DFT (r2SCAN) predicts that Sc4Pt5Ag in P4/mmm has a total DOS at the Fermi energy calculated with SOC of 0.36 per eV per atom.
DFT (r2SCAN) predicts that Fe3SnGe in R-3m has a total DOS at the Fermi energy calculated with SOC of 0.62 per eV per atom.
DFT (r2SCAN) gives TiPtGa in P63/mmc a total DOS at the Fermi energy calculated with SOC of 0.44 per eV per atom.
DFT (r2SCAN) predicts that MoPd4Pt4 in I4/mmm has a total DOS at the Fermi energy calculated with SOC of 1.00 per eV per atom.
DFT (r2SCAN) gives ScPd6Pt in P4/mmm a total DOS at the Fermi energy calculated with SOC of 0.95 per eV per atom.
DFT (r2SCAN) predicts that Hf6P2S in C2/m has a total DOS at the Fermi energy calculated with SOC of 0.57 per eV per atom and a spin-orbit-corrected cohesive energy E_coh of 6.15 eV per atom.
DFT (r2SCAN) gives Co2PdPt3 in P-3m1 a total DOS at the Fermi energy calculated with SOC of 0.83 per eV per atom.
DFT (r2SCAN) gives Mg3Rh4Sn4 in Immm a total DOS at the Fermi energy calculated with SOC of 0.51 per eV per atom.
DFT (r2SCAN) predicts that PdCu3Au in C2/c has a total DOS at the Fermi energy calculated with SOC of 0.29 per eV per atom.
DFT (r2SCAN) predicts that Sr2Mg3Pt2 in C2/m has a total DOS at the Fermi energy calculated with SOC of 0.46 per eV per atom.
DFT (r2SCAN) predicts that Ca6Pd5Au in Immm has a total DOS at the Fermi energy calculated with SOC of 0.25 per eV per atom.
DFT (r2SCAN) gives Ca4Pd2Au3 in P-3m1 a total DOS at the Fermi energy calculated with SOC of 0.37 per eV per atom.
r²SCAN+rVV10 predicts that HgIn3F3 in P21/m has a total DOS at the Fermi energy calculated with SOC of 0.29 per eV per atom.
DFT (r2SCAN) predicts that Pa2O4F in R-3m has a total DOS at the Fermi energy calculated with SOC of 0.67 per eV per atom.
DFT (r2SCAN) predicts that Ca3Au4Zn2In2 in P-3m1 has a total DOS at the Fermi energy calculated with SOC of 0.43 per eV per atom.
DFT (r2SCAN) predicts that Sc5IrPd2 in I4/mcm has a total DOS at the Fermi energy calculated with SOC of 0.86 per eV per atom.